Calculated properties

- Pb<sub>4</sub>S<sub>2</sub>Se<sub>3</sub>Sn in R3m, no. 160: PET-OMat-S (machine-learned potential) volume per atom 28.4 Å^3/atom
- Co<sub>2</sub>NiSc<sub>4</sub>Zn in R-3m, no. 166, uniaxially strained by +4.5% along [1-100]: r2SCAN meta-GGA volume per atom 16.2 Å^3/atom